Q: What does ωB97M-V//ωB97X-D3(BJ) give for the gas-phase dissociative electron attachment e⁻ + GeCl(OMe) → Ge(OMe)⁻ + Cl (remark: not checked against measurements)?
A: The reaction threshold energy from thermochemistry at 0 K is 3.70 eV.

Task: estimate the r2SCAN meta-GGA result for Rh on the Hf site in monoclinic HfO2 (P2_1/c, #14) (N↑ − N↓ equivalent to 0 μB at q = -1 and 1 μB at q = -2) (remark: such values missed their lab check).
Answer: Franck–Condon shift d_FC in charge state -1, from the geometry of charge state -2 1.34 eV, HR factor, q = -1, starting at the q = -2 geometry 33, effective phonon energy at charge -1, -1/-2 configuration coordinate 36 meV, Franck–Condon shift d_FC in charge state -2, from the geometry of charge state -1 1.10 eV, HR factor, q = -2, starting at the q = -1 geometry 32 and effective phonon energy at charge -2, -1/-2 configuration coordinate 29 meV

Task: estimate the RPBE//r²SCAN+rVV10 result for the reaction O-H* + CoCp2 → O-Co(C5H5)* + CpH (CoCp2 = bis(cyclopentadienyl)cobalt) on TiN(111), with a full layer of O in the places of the next N, and H on one O in three (0.93 nm² cell) (remark: r2SCAN+rVV10 missed its lab check on barriers; from a constrained structure, not a true saddle).
Answer: activation energy E_a referenced to the adsorbed state 0.73 eV and transition-state energy relative to the separated reactants 0.79 eV

Q: What does harmonic transition-state theory on optB88-vdW//rev-vdW-DF2 give for the reaction tmm* → CH2CCH2* + CH2* on Cu(111) (tmm: trimethylenemethane) (remark: the same calculation in rev-vdW-DF2 missed its lab check on barriers; the saddle has no imaginary mode on a rigid slab)?
A: The log10 of the forward rate coefficient in s⁻¹ at 200 °C is -8.4, the log10 of the forward rate coefficient in s⁻¹ at 300 °C is -4.6, the log10 of the forward rate coefficient in s⁻¹ at 400 °C is -2.0 and the log10 of the reverse rate coefficient in s⁻¹ per surface site at 300 °C, for unit coverages of the reacting species is 10.3.

Task: estimate the transition-state theory on r²SCAN+rVV10 result for one He atom in OSG (SiCOH) with two methyl groups per three Si atoms (modeled as Si27C18O45H54) (at the migration bottleneck of one glass model, centred 1.88 Å from the nearest atom before gas insertion, tightest contact 2.03 Å from guest He to host H) (remark: not checked against measurements; the glass is a bond-switching model; uncertain by an order of magnitude or more; a real film may be far more permeable).
Answer: log₁₀[P/(mol m⁻¹ s⁻¹ Pa⁻¹)] (that cell, dilute gas, 25 °C) -16.3, log₁₀[P/(mol m⁻¹ s⁻¹ Pa⁻¹)] (that cell, dilute gas, 200 °C) -15.1 and log₁₀[P/(mol m⁻¹ s⁻¹ Pa⁻¹)] (that cell, dilute gas, 400 °C) -14.4

Q: What does transition-state theory on rev-vdW-DF2//r²SCAN+rVV10 give for the reaction O-H* + RuCpEt(CO)2 → O-RuEt(CO)2* + CpH (RuCpEt(CO)2 = dicarbonyl(cyclopentadienyl)(ethyl)ruthenium) at a full inhibitor layer of bis(dimethylamino)dimethylsilane (bound by SiMe2(NMe2)2 + H* → SiC4H12N* + C2H7N; 0.7 per nm²) on methylated amorphous SiO2 (a model of SiOCH), with 2.8 Si-CH3 and 1.4 OH per nm² (1.45 nm² cell, gas at 10 Pa) (remark: not checked against measurements; one patch of a glass that a learned potential made; the slab may have a lower form; with estimated vibrations)?
A: The common logarithm of the net per-site reaction rate in s⁻¹ at 150 °C, competition from other reactions ignored is -16.4, the common logarithm of the net per-site reaction rate in s⁻¹ at 250 °C, competition from other reactions ignored is -13.0 and the common logarithm of the net per-site reaction rate in s⁻¹ at 350 °C, competition from other reactions ignored is -11.0.

Q: What does r²SCAN+rVV10 give for a surface O atom (bonded to H and 2 Al, and to Al of the adsorbate; donating 2 H bonds to O; level with the adsorbate-free surface's top heavy atom; one of 3 alike) beside intact adsorbed AlBr3 on hydroxylated (0001) surface of α-Al2O3 with a bridging OH density of 15.3 nm⁻² (coverage 0.73 × 10¹⁴ cm⁻²)?
A: The O–H bond length is 0.98 Å, the smallest bonded O–Al distance is 1.90 Å, the longest O–Al bond is 2.02 Å, the distance from surface O to the bonded Al atom of the adsorbate is 2.00 Å and the closest H···O contact among donated hydrogen bonds is 2.02 Å.

Q: What does scalar-relativistic r²SCAN give for the Ne–Os pair (neutral atoms, isolated) (lowest state found, repulsive part of V(R), classical collision of moving Os with stationary Ne, lab-frame projectile energy) (remark: not checked against measurements)?
A: The elastic stopping cross section at 1043 eV is 603 eV Å², the elastic stopping cross section at 3128 eV is 1090 eV Å², the elastic stopping cross section at 10427 eV is 1900 eV Å² and the elastic stopping cross section at 31280 eV is 2850 eV Å².

Q: What does r²SCAN+rVV10 give for the reaction S(g) → S(surface) on clean NiAl(110) surface after uptake of 13.0 S atoms/nm² (cell area 0.92 nm²) (remark: this method missed its lab check; a rebuilt layer, which a real surface needn't reach)?
A: The mean reaction energy between zero coverage and this coverage is -4.40 eV.

Task: estimate the r2SCAN meta-GGA result for 4H-SiC (space group P6₃mc) with 1.56% of the Si atoms replaced by P (7.6×10²⁰ cm⁻³) (periodic neutral impurity centers of 3m symmetry, pseudo-cubic site with a first shell of 4 C, pristine r2SCAN lattice vectors, non-SOC calculation) (remark: not checked against measurements; another form is close in energy, and other methods may prefer it).
Answer: Fermi velocity relative to that of the undoped band, corrected for supercell zone folding 0.95, unfolded spectral weight at the Fermi wave vector k_F 97 %, site-projected band weight on P (Fermi surface) 4.4 % and host band weight on the substitution site before doping (at the Fermi surface) 0.9 %

Task: estimate the LAK on r²SCAN geometries result for an In atom (neighbours O at 2.14, 2.14, 2.15, 2.18 and 2.24 Å; nearest metal Zn at 3.08 Å; 2.29 Å from the defect) at an O vacancy (charge +1; the missing O was bonded to 2 In, 1 Ga and 1 Zn; nearest metals Ga at 1.9 Å, Zn at 2.0 Å, In at 2.2 Å, In at 2.3 Å and In at 3.7 Å) in amorphous InGaZnO4 (cooled at 270 K/ps) (remark: a learned potential made the glass; it may ionize in a larger cell; this form is never the stable one in HSE06).
Answer: local s spin magnetization inside the PAW sphere 0.024 electrons, p spin population ρ_p inside the atom's PAW sphere 0.007 electrons and d-orbital spin population in the atom's PAW sphere 0.003 electrons

Task: estimate the ωB97M-V//ωB97X-D3(BJ) result for gaseous SnH2(OMe) (name: dihydrido(methoxo)tin).
Answer: ΔE_relax (cation, neutral geometry → cation geometry) -0.97 eV and E(anion//anion) − E(anion//neutral) -0.68 eV

Task: estimate the scalar-relativistic CCSD(T) result for an isolated pair of neutral Ar and Ba atoms (lowest electronic state found, classical scattering by the repulsive part of the potential, by centre-of-mass energy) (remark: not checked against measurements).
Answer: momentum-transfer cross section at 100 eV 5.24 Å², momentum-transfer cross section at 300 eV 3.02 Å², momentum-transfer cross section at 1000 eV 1.45 Å² and momentum-transfer cross section at 3000 eV 0.705 Å²

Q: What does r2SCAN meta-GGA give for off-center N_W in Si3W5 (I4/mcm, #140) (W site, Wyckoff 4b) (remark: not checked against measurements; may not be converged with the cell's size)?
A: The formation energy relative to the most stable N site in the extreme W-rich limit, where a native defect has zero formation energy is 0.59 eV, the formation energy relative to the most stable N site in the extreme Si-rich limit, where a native defect has zero formation energy is 0.00 eV and the ΔE_f relative to the most stable N site (midpoint chemical potentials) is 0.00 eV.

Task: estimate the r²SCAN on r²SCAN+rVV10 geometries result for an unsupported (001) nanosheet comprising 6 cationic layers of orthorhombic Pca21-ZrO2 ([001] polar axis, two-sided NH3 adsorption, 1 per side per 27 Å² cell, sides defined by the as-cut polarization) (remark: not checked against measurements).
Answer: ΔE_bulk of the parent phase relative to the m-phase (P21/c) 50.0 meV per cation

Task: estimate the PBEsol + Boltzmann transport with a constant relaxation time result for BaCuN (C2/c, #15) (crystal structure from r²SCAN, cell edges b, c, a in order of increasing length) (remark: the same calculation in r2SCAN missed its lab check on Hall coefficients for a constant mean free path; its Fermi surface is small, so slight doping could change this greatly; it has a gap, or nearly one, in some functional, so may be no metal; so anisotropic that a polycrystal's value can lie far from the mean).
Answer: direction-averaged ordinary low-field Hall coefficient R_H at 295 K (negative for electrons) -717 ×10⁻¹⁰ m³/C